First-principles data

According to LAK, monoclinic PdBi [P21/c, No. 14] (r2SCAN structure, axes a < c < b) has a resistivity-mean free path product ρλ in the constant-λ approximation (from the orientationally averaged conductivity) of 14.6 ×10⁻¹⁶ Ω m².
At the RPBE level, B20 cobalt monosilicide [P213, No. 198] (remark: not checked against measurements) shows a ρ₀λ product (constant mean free path approximation) of 100 ×10⁻¹⁶ Ω m².
According to r2SCAN with spin–orbit coupling, cubic Li3Tl [Fm-3m, No. 225] (r2SCAN structure) has a ρ₀λ product (constant mean free path approximation) of 11.1 ×10⁻¹⁶ Ω m².
According to HSE06 hybrid DFT, Pt2Si [I4/mmm] (remark: not checked against measurements) has a ρλ along the a axis at constant λ of 17.9 ×10⁻¹⁶ Ω m², a resistivity–mean free path product for transport along c, constant-λ approximation of 6.16 ×10⁻¹⁶ Ω m² and a direction-averaged ρ₀λ product (constant mean free path approximation) of 11.0 ×10⁻¹⁶ Ω m².